Ba1 F4 Ni1 in Cmc2$_1$, (010) surface, thickness t = 7.2 Å; r²SCAN; largest local magnetic moment (spin contribution): 1.768 μB
Hf1 O4 V1 in P2/c; r²SCAN+D3(BJ); largest local magnetic moment (spin contribution): 0.832 μB
Br2 Cl4 K2 Mn1 in I4/mmm, (101) surface, thickness t = 17.0 Å; r²SCAN+rVV10; largest local magnetic moment (spin contribution): 3.063 μB
Ca14 Mg4 N11 S1 in P1; PBEsol+D3(BJ) (remark: doubtful: the run may have ended in a false, metastable or unconverged electronic or spin state); largest local magnetic moment (spin contribution): 0.000 μB
Au1 Cl1 I2 Rb4 in P2/m, substitutional S impurity at the Cl site (S$_\text{Cl}$), sublattice concentration 1/4; revM11 (remark: doubtful: differences from other cells or methods may come from unequal k-meshes, smearings or other settings); largest local magnetic moment (spin contribution): 0.525 μB
Na3MoCl6 in P-31c, Nb substituting for Mo, 1 in 4; HSE06 (remark: doubtful); largest local magnetic moment (spin contribution): 2.552 μB
Fe2 Mn5 Ni3 in P4/mmm, (101) surface, thickness t = 11.2 Å; HSE06; largest local magnetic moment (spin contribution): 4.125 μB
Ag1 Ni1 O2, slab model of the (100) surface, approximately 10 Å thick, indexed in the ordered unit cell, with Se on the outermost O sites; HSE06 (remark: doubtful: the k-mesh, or the interpolation on it, may be too coarse); largest local magnetic moment (spin contribution): 1.380 μB